DFT results

[r2SCAN+rVV10] PtTe2/PtSTe bilayer: interlayer binding energy = 14.8 meV/Å^2, vdW gap width = 3.77 Å, interface dipole (ID) = 0.118 eV
[r2SCAN+rVV10] MgPSe3/phosphorene bilayer: interlayer binding energy = 15.1 meV/Å^2, vdW gap width = 3.57 Å, interface dipole (ID) = -0.0697 eV